Simulation summary

Task: estimate the hybrid DFT (HSE06) result for Hf2 Mg1 O5 (Imm2).
Answer: volume 12 Å3/atom